Computed values

According to DFT (r2SCAN), the (111) surface of Ca2OsH6 (Fm-3m) (4.1 Å film) (remark: doubtful: it includes the strain energy of another functional's geometry) has a surface formation energy of 0.60 J/m^2.
According to PET-OMat-S (machine-learned potential), the (0001) facet of low quartz (O2Si) (9.1 Å thick film) has a surface formation energy of 2.24 J/m^2. Measurements on O2Si (quartz, P3121) find a mean surface energy of 0.78 J/m² (powder).
According to MACE-MPA-0 (machine-learned potential), the (100) surface of BiSbSe3 (Pnma) (5.8 Å film) has a surface formation energy of 0.05 J/m^2.
At the PET-MAD-S 1.6 (machine-learned potential) level, the (110) AsGa surface (10.2 Å thick film) shows a surface formation energy of 0.67 J/m^2. Experimentally, it has a surface energy of 0.76 J/m² ((110) face, fracture surface energy).
At the MACE-MPA-0 (machine-learned potential) level, the (10-10) CuPd3Sn4 surface (P-3m1) (7.1 Å thick film) shows a surface formation energy of 0.73 J/m^2.
At the SevenNet-0 (machine-learned potential) level, the (0001) surface of Sr3CrN3 (P63/m) (5.3 Å film) shows a surface formation energy of 0.32 J/m^2.
At the DFT-PBE level, the (110) AlAs surface (14.2 Å thick film) shows a surface formation energy of 0.71 J/m^2.
According to DFT-PBE, the (100) surface of MnP-type NiSi (Pnma) (13.0 Å film) has a surface formation energy of 2.11 J/m^2.